{"compound": "Zn3ScMg", "space_group": "P21/m", "method": "PBEsol", "density of states within about 0.4 eV of the Fermi energy [states/eV per atom]": 0.515}
{"compound": "Cu2Al3", "space_group": "P-3m1", "system": "Ta substituting for Cu, 1 in 18", "method": "AM05", "density of states within about 0.4 eV of the Fermi energy [states/eV per atom]": 0.283}
{"compound": "infinite-layer CuCaO2", "system": "S-on-O substitution (SO), substituted fraction x = 1/16", "method": "optPBE-vdW", "density of states within about 0.4 eV of the Fermi energy [states/eV per atom]": 0.213}
{"compound": "Pd2ZrMg", "space_group": "Cmcm", "method": "r2SCAN+SOC", "density of states within about 0.4 eV of the Fermi energy [states/eV per atom]": 0.602}
{"compound": "PtMg2BaSi", "space_group": "I4mm", "system": "neutral missing Pt atom (VPt), 25-atom supercell", "method": "r2SCAN+SOC", "remark": "doubtful: the average over energy may be far from the value at the Fermi level itself, and can even change the other way", "density of states within about 0.4 eV of the Fermi energy [states/eV per atom]": 0.394}
{"compound": "MgCu8In3", "space_group": "P3m1", "method": "r2SCAN+SOC", "density of states within about 0.4 eV of the Fermi energy [states/eV per atom]": 0.244}
{"compound": "AlCu3Ca2Ge4", "space_group": "P-4m2", "system": "neutral O interstitial (O_{i}), 30-atom supercell", "method": "mBEEF", "density of states within about 0.4 eV of the Fermi energy [states/eV per atom]": 0.285}
{"compound": "RuMgAs", "space_group": "P4/nmm", "system": "neutral missing Ru atom (VRu), 24-atom supercell", "method": "r2SCAN", "density of states within about 0.4 eV of the Fermi energy [states/eV per atom]": 0.454}
{"compound": "calcium nickel nitride (CaNiN)", "space_group": "P42/mmc", "method": "rev-vdW-DF2", "density of states within about 0.4 eV of the Fermi energy [states/eV per atom]": 0.476}
{"compound": "Ba2Ag3Al4Sn", "space_group": "P-4m2", "system": "neutral Al vacancy (site 1 of 3), 30-atom cell", "method": "r2SCAN", "density of states within about 0.4 eV of the Fermi energy [states/eV per atom]": 0.510}
{"compound": "Cu3Ag3Co2", "space_group": "R-3m", "method": "r2SCAN", "density of states within about 0.4 eV of the Fermi energy [states/eV per atom]": 0.454, "spin polarization near the Fermi level [%]": -40.97, "maximum local spin moment [μB]": 2.020}
{"compound": "Mo7CuN8", "space_group": "Aem2", "system": "dopant pair: middle", "method": "PBEsol", "remark": "doubtful: the cells may differ in a second way, such as a distortion that only some of them made, so their differences needn't come from the stated change", "density of states within about 0.4 eV of the Fermi energy [states/eV per atom]": 0.427}
{"compound": "Sc8AsP5S2", "space_group": "Immm", "method": "PBEsol", "density of states within about 0.4 eV of the Fermi energy [states/eV per atom]": 0.244, "ω_max(Γ) of the simulation cell [cm-1]": 341.3, "ΔE_mix vs. Cmmm Sc4As3S and Cmmm Sc4P3S [meV/atom]": 4.04}
{"compound": "NbTi4CN4", "space_group": "R-3m", "system": "neutral missing Ti atom (VTi) (next to 6 N), 40-atom supercell", "method": "HSEsol", "density of states within about 0.4 eV of the Fermi energy [states/eV per atom]": 0.256}
{"compound": "Au2Fe7AlZr2", "space_group": "Pm", "system": "pair in the far arrangement", "method": "PBEsol", "density of states within about 0.4 eV of the Fermi energy [states/eV per atom]": 0.873, "spin polarization near the Fermi level [%]": -32.05, "net μ_spin per cell [μB]": 23.98, "maximum local spin moment [μB]": 2.034, "defect–defect interaction energy (negative if attractive) [eV]": 0.132}
{"compound": "orthorhombic lanthanum ferrite", "system": "Hf-on-La substitution (HfLa), substituted fraction x = 1/8", "method": "r2SCAN", "density of states within about 0.4 eV of the Fermi energy [states/eV per atom]": 0.230, "spin polarization near the Fermi level [%]": -88.89, "net μ_spin per cell [μB]": 39, "maximum local spin moment [μB]": 4.015}
{"compound": "HfZrCN", "space_group": "P3m1", "system": "Ta substituting for Hf (next to 6 C), 1 in 8", "method": "HSE06", "density of states within about 0.4 eV of the Fermi energy [states/eV per atom]": 0.218}
{"compound": "PtRhSr6", "space_group": "P-31c", "method": "optB88-vdW", "density of states within about 0.4 eV of the Fermi energy [states/eV per atom]": 0.552}
{"compound": "hcp ruthenium", "system": "substitutional Al impurity (AlRu), substituted fraction x = 1/36", "method": "HSE06", "density of states within about 0.4 eV of the Fermi energy [states/eV per atom]": 0.633}
{"compound": "ZrTiPd14", "space_group": "P4/mmm", "system": "neutral Pd vacancy (site 3 of 5), 32-atom cell", "method": "r2SCAN", "density of states within about 0.4 eV of the Fermi energy [states/eV per atom]": 0.896}
{"compound": "La5Ag2Zn", "space_group": "I4/mcm", "system": "neutral Ag vacancy, 32-atom cell", "method": "r2SCAN+SOC", "density of states within about 0.4 eV of the Fermi energy [states/eV per atom]": 1.154}
{"compound": "In5NiMg", "space_group": "P4/mmm", "method": "MS-B86bl", "density of states within about 0.4 eV of the Fermi energy [states/eV per atom]": 0.422}
{"compound": "Ga3Au4CaSr2", "space_group": "P-4m2", "method": "r2SCAN+SOC", "density of states within about 0.4 eV of the Fermi energy [states/eV per atom]": 0.462}
{"compound": "Pt2Ru3La8", "space_group": "P-1", "system": "neutral missing Ru atom (VRu) (7-fold site), 26-atom supercell", "method": "rev-vdW-DF2", "density of states within about 0.4 eV of the Fermi energy [states/eV per atom]": 0.788}
{"compound": "RuO2", "space_group": "P42/mnm", "system": "neutral H interstitial, 24-atom cell", "method": "r2SCAN", "density of states within about 0.4 eV of the Fermi energy [states/eV per atom]": 0.552}
{"compound": "HfZrCS", "space_group": "R3m", "system": "neutral Hf vacancy, 28-atom cell", "method": "HSE06", "density of states within about 0.4 eV of the Fermi energy [states/eV per atom]": 0.275}
{"compound": "Ta", "space_group": "Im-3m", "system": "Pd substituting for Ta, 1 in 32", "method": "HSEsol", "remark": "doubtful", "density of states within about 0.4 eV of the Fermi energy [states/eV per atom]": 0.983}
{"compound": "Mo3NbSe4Te4", "space_group": "P3m1", "system": "I-on-Te substitution (ITe) (site 2 of 4), 6.25% I doping", "method": "r2SCAN", "density of states within about 0.4 eV of the Fermi energy [states/eV per atom]": 0.239}
{"compound": "IrW3Ta4", "space_group": "Pmmm", "system": "Hf-on-Ta substitution (HfTa) (next to 8 W), 4.17% Hf doping", "method": "HSE12s", "density of states within about 0.4 eV of the Fermi energy [states/eV per atom]": 0.431}
{"compound": "HfTa4VC4", "space_group": "R-3m", "method": "OFR2", "density of states within about 0.4 eV of the Fermi energy [states/eV per atom]": 0.336}
{"compound": "bcc tungsten", "system": "substitutional Pd impurity (PdW), substituted fraction x = 1/32", "method": "r2SCAN+SOC", "density of states within about 0.4 eV of the Fermi energy [states/eV per atom]": 0.446}
{"compound": "WCr2", "space_group": "Fd-3m", "method": "PBEsol", "density of states within about 0.4 eV of the Fermi energy [states/eV per atom]": 1.298}